Simulation summary

| crystal | symmetry | system | theory | result |
|---|---|---|---|---|
| Ir₂CoAl | P3m1 | - | DFT (PBEsol) | lowest ω_opt(Γ) (< 0 if imaginary) 75.22 cm⁻¹ |
| K₂PbHfSe₄ | P2/m | Seᵢ[0], 32-atom cell, from the pure elements | SevenNet-0 (machine-learned potential) | energy of formation 0.15 eV |